Calculated properties

r²SCAN+rVV10 run on bare tungsten(110), reaction HfCp(NMe2)3 → C11H22HfN3* + H* (by C-H scission; HfCp(NMe2)3 = (cyclopentadienyl)tris(dimethylamido)hafnium) at a full inhibitor layer of pyridine (bound by pyridine → C5H4N* + ½ H2; 4.7 per nm²), 1.48 nm² cell finished: Bader charge on the reacting W atom in the transition state = 0.11 e, Bader charge on the reacting C atom in the transition state = 0.50 e, Bader charge on the reacting H atom in the transition state = -0.29 e